Computed values

CoZn [Pm-3m]; GGA-PBE; magnetization M 0.31 μB per atom
Cu3Zn(OH)6Cl2 [R-3m]; r²SCAN (remark: the magnetic order is undecided); magnetization M 0.00 μB per atom
YAuO2 [P63/mmc]; DD-r²SCANH with spin-orbit coupling; calculated band gap 3.97 eV
LaMnRuO6 [P312]; r²SCAN+U; ρ 5.61 g cm⁻³; ΔE vs. competing phases -45 meV atom⁻¹